Within RPBE on r²SCAN+rVV10 geometries, an orthorhombic (Pca2_1) Hf0.5Zr0.5O2(001) ferroelectric capacitor with Mo(110) electrodes at zero bias (t = 8 cation layers, ordered alloy, ε_xx = ε_yy = -2%, bcc Mo strained to film, monodomain, abrupt interfaces, P = 0 for cubic fluorite) (remark: not checked against measurements) is found to have an E_z in the film (+z along the out-of-plane polarization) of 0.4 MV/cm.
a capacitor at V = 0 (film: wurtzite Ga0.67Sc0.33N (0001), both electrodes: TiN (111) with N termination) (8 cation layers thick, ordered alloy with minority cations in zigzag chains, rock-salt TiN strained to match the film, abrupt interfaces, single domain) was studied in RPBE on r²SCAN+rVV10 geometries (remark: not checked against measurements), where its E_z in the film (+z along the out-of-plane polarization) equals -3.1 MV/cm.
Within PBEsol on r²SCAN+rVV10 geometries, a wurtzite ZnO(0001) film sandwiched between two Pt(111) electrodes under short-circuit boundary conditions (idealized single-domain stack with sharp interfaces, film of 8 cation planes, its in-plane lattice imposed on cubic close-packed Pt) (remark: not checked against measurements; carriers spilled into the film in r2SCAN+rVV10, so barriers and fields reflect a pinned band edge, not the interface) is found to have an E_z in the film (+z along the out-of-plane polarization) of 3.2 MV/cm.
an MFM capacitor at 0 V (ferroelectric: tetragonal P4mm BaTiO3 (001), both electrodes: V (001)) (monodomain ferroelectric of 17 cation planes with TiO2 terminations, bcc vanadium epitaxially strained to it, atomically sharp interfaces) was studied in PBEsol on r²SCAN+rVV10 geometries (remark: not checked against measurements; the electrode is strained by up to 5.9%; carriers spilled into the film in r2SCAN+rVV10, so barriers and fields reflect a pinned band edge, not the interface), where its E_z in the film (+z along the out-of-plane polarization) equals -0.6 MV/cm.